First-principles data

formula & space group & system & functional & DOS within ~0.2 eV of EF [states/eV per atom] \\
\hline
MoNi5 & P-62m & at 20 GPa & PBEsol & 1.052 \\
tetragonal LuMgSn2 & P4/nmm & - & MS-PBEl & 0.493 \\